First-principles data

At the v2-sregTM level, monoclinic FeCoPt2Ni3 (space group P2/m) shows a DOS near EF (about ±0.4 eV) of 0.990 states/eV per atom, a spin polarisation of the electronic states near the Fermi level of -63.55 % and a maximum site-projected spin moment of 2.919 μ_B. At the rev-vdW-DF2 level, triclinic Ta3WMo8 (space group P1) shows a DOS near EF (about ±0.4 eV) of 0.516 states/eV per atom. At the DFT-PBEsol level, Ti3Co (space group Cmcm) shows a DOS near EF (about ±0.4 eV) of 1.293 states/eV per atom. At the DFT (r2SCAN) level, a neutral Y interstitial in Mg3Y3PdCuGa (space group P3) (27-atom cell) shows a DOS near EF (about ±0.4 eV) of 0.609 states/eV per atom. At the r2SCAN+SOC level, neutral antisite Ta on the Cu sublattice (TaCu) in tetragonal TaIr2Cu (space group P4/mmm) (supercell of 32 atoms) shows a DOS near EF (about ±0.4 eV) of 0.414 states/eV per atom. At the DFT (LDA) level, a neutral missing Zn atom (VZn) (next to 2 Co) in orthorhombic ZrCoZn4 (space group Pmma) (supercell of 24 atoms) shows a DOS near EF (about ±0.4 eV) of 0.599 states/eV per atom. At the DFT (LDA) level, Ge incorporated on the Se sublattice (GeSe) (site 1 of 2) in 4Hb-TaSe2 (space group P63/mmc) (substituted fraction x = 1/24) shows a DOS near EF (about ±0.4 eV) of 0.561 states/eV per atom. According to DFT-PBEsol, Zn substituting for Ni in Ni4Si (space group I4/m) (25% Zn) has a DOS near EF (about ±0.4 eV) of 0.503 states/eV per atom. According to SCAN+rVV10, a neutral missing Sn atom (VSn) (next to 2 S and 4 Te) in monoclinic HfSnS2Te2 (space group Cm) (supercell of 36 atoms) has a DOS near EF (about ±0.4 eV) of 0.238 states/eV per atom. According to DFT-PBEsol, rhombohedral double perovskite Ba2LaIrO6 has a DOS near EF (about ±0.4 eV) of 0.406 states/eV per atom, a spin polarisation of the electronic states near the Fermi level of -44.53 % and a maximum site-projected spin moment of 0.936 μ_B. At the hybrid DFT (HSE06) level, monoclinic HfTa3V4C8 (space group Pm) shows a DOS near EF (about ±0.4 eV) of 0.318 states/eV per atom. According to DFT (r2SCAN), tetragonal LaCoGa6 (space group P4/mmm) has a DOS near EF (about ±0.4 eV) of 0.395 states/eV per atom.